First-principles data

When an O atom (bonded to H and Si, and to Si of the surface) of intact adsorbed SiMe3(OH) on clean Si(100)-p(2×2) surface with asymmetric dimers (surface coverage 0.85 nm⁻²) is calculated with PBEsol ΔSCF on r2SCAN+rVV10 geometries (remark: not checked against measurements; at best metastable, as a reacted form is lower), the core-level O 1s binding-energy shift (relative to O bonded to H and Si in gaseous SiMe3(OH)) is 0.76 eV.

When the aqueous cleavage of the Si-H bond of Si(AsH2)(SiH3)(OH)-H (a cluster model of silicon with arsenic) by HF2⁻ (3 additional explicit water molecules, 1 M etchant, associative mechanism) is calculated with ωB97M-V/SMD//B3LYP-D4 (remark: this method missed its lab check), the Gibbs energy of the reactant complex relative to the separated reactants (25 °C) is 17.5 kJ/mol, the Gibbs energy of the first transition state relative to the separated reactants (Si-F forms, 25 °C) is 48.0 kJ/mol, the Gibbs energy of the intermediate relative to the separated reactants (adduct, 25 °C) is 31.4 kJ/mol, the Gibbs energy of the second transition state relative to the separated reactants (Si-H breaks and H transfer, 25 °C) is 57.1 kJ/mol and the Gibbs energy of the product complex relative to the separated reactants (25 °C) is -67.2 kJ/mol.

When an In atom (bonded to 5 O at 2.08 to 2.17 Å) in In-Ga-Zn oxide (amorphous, 4:2:3 metal atomic ratio) (quenched, defect-free, sample ID 2) is calculated with r2SCAN with semicore states (remark: such values missed their lab check, which had only other elements; a learned potential made the glass), the quadrupole coupling C_Q of ¹¹⁵In is 314 MHz.

When an O atom (neighbours Ga at 1.85 Å (which has 4 O), Zn at 1.94 Å (4 O), In at 2.17 Å (5 O), In at 2.31 Å (5 O)) in reduced-density amorphous InGaZnO4 (ρ = 4.75 g cm⁻³) (quenched, defect-free, sample ID 4) is calculated with r2SCAN ΔSCF (remark: not checked against measurements; a learned potential made the glass), the core-level O 1s binding-energy shift (relative to its element's mean in the defect-free film) is 0.40 eV.

When hydrogen interstitial near the heterointerface of an amorphous HfO2 film on amorphous InGa3Zn2O8 (z = 4.9 Å into a-InGa3Zn2O8 (z = 0 at interface 1), nearest bonded atoms 1 O at q = +1, 1 Ga and 1 Zn at q = -1) is calculated with r²SCAN (remark: one site in one model; a metastable level in HSE06; the glass itself may hold the carrier; a charge may be bound only by the small cell; the same calculation in HSE06 missed its lab check), the transition level above valence band of amorphous InGa3Zn2O8 (0/-1) is 0.80 eV.

When HfO2 (Pbcn, SG 60) with neodymium at 6.25% of cation sites, charge neutrality being kept by oxygen vacancies at 1.56% of oxygen sites (relaxed lattice parameters and positions (zero stress), one Hf30Nd2O63 SQS, no configurational averaging) is calculated with PBEsol (remark: not checked against measurements), the shortest edge of the pseudocubic cell is 4.970 Å, the middle edge of the pseudocubic cell is 5.204 Å and the longest edge of the pseudocubic cell is 5.652 Å.

We ran r2SCAN on r2SCAN+rVV10 geometries on intact adsorbed InMe3 on RuAl(110) (clean surface) (surface coverage 1.00 nm⁻²) (remark: at best metastable, as a reacted form is lower) and found that its work function with the adsorbate is 4.32 eV.

When the gas-phase reaction MoO2F → MoOF + O is calculated with rev-vdW-DF2//PBE0-D3(BJ) (remark: not checked against measurements), the reaction enthalpy at 298 K is 686.0 kJ/mol.

When a single La atom inserted into an amorphous SiCN:H network with 39 at.% H (Fermi energy at midgap) is calculated with r²SCAN (remark: not checked against measurements; the glass is a bond-switching model), the most stable charge state is 1 e.

When Ti_Mo in molybdenite (MoS2) [P6_3/mmc] is calculated with DD-RSH-CAM (remark: this method missed its lab check on levels), the zero phonon line (hole capture at charge -2) is 0.84 eV, the relaxation energy (hole capture at charge -2) is 0.02 eV, the emission peak if radiative (hole capture at charge -2) is 0.82 eV and the emission width at 300 K (hole capture at charge -2) is 0.07 eV.

We ran HSE06 on r2SCAN+rVV10 geometries on wurtzite Al0.67Sc0.33N alloyed with Ga at 8.33% of the cation sites ((0001) film with ε_xx = ε_yy = +1% in the film plane, one Al28Sc16Ga4N48 SQS supercell, all dipoles reversed together via the layered hexagonal structure) and found that its theoretical band gap (at the transition state) is 2.65 eV.

When H_i in c-BN (charge 0, spin 1/2, about C3v symmetry, nucleus: N with 1 H at 1.05 Å and 3 B at 1.52 Å, 2.36 Å from the atom with the most spin) is calculated with HSE06, the principal ¹⁴N hyperfine value (smallest in size) is 48.0 MHz, the principal ¹⁴N hyperfine value (middle in size) is 48.0 MHz, the principal ¹⁴N hyperfine value (largest in size) is 79.9 MHz and the core-polarization part of the isotropic ¹⁴N hyperfine coupling is -10.0 MHz.

We ran HSE06 on r2SCAN+rVV10 geometries on tetragonal ZrO2 (P42/nmc) doped with nitrogen on 3.12% of the anion sites, charge-balanced by oxygen vacancies on 1.56% of the O sites (Zr32O61N2 supercell in its lowest-energy orientation, clamped to the -2% biaxially strained (111) plane of the polar phase) (remark: not checked against measurements) and found that its theoretical band gap (counting any defect levels) is 4.97 eV.

When H_i in ordered Hf0.5Zr0.5O2 [Pc] (atomically ordered alloy, minimum-energy site along the migration pathway) is calculated with PBEsol (remark: a rival form or path lies close; not checked against measurements), the relaxation volume (charge +1, Fermi level at the valence band top) is 1.4 Å³ and the relaxation volume (charge +1, Fermi level at the conduction band bottom) is 3.7 Å³.

We ran r²SCAN on the Si_Hf–O_i complex in monoclinic HfO2 (lowest-energy configuration for each charge state) (remark: the supercell may bias an open shell's anisotropy; not checked against measurements) and found that its slope of the formation energy with tensile biaxial strain in the (001) plane (charge +1, Fermi level at the valence band top) is 117 meV/% and its slope of the formation energy with tensile strain under uniaxial stress along [100] (charge +1, Fermi level at the valence band top) is 61 meV/%.

When Zr-doped SrTiO3 perovskite (1 Zr replacing Ti per 4 f.u.) ((001) film, +3% epitaxial strain, P1 structure, pseudocubic cell with a ≤ b) is calculated with LDA (remark: not checked against measurements; for one orientation of the dopants; omits the quantum motion that keeps real SrTiO3 non-polar; includes local shifts around the defects), the mean polar displacement of Ti along a is 0.135 Å, the mean polar displacement of Ti along b is 0.137 Å and the mean polar displacement of Ti along c is 0.014 Å.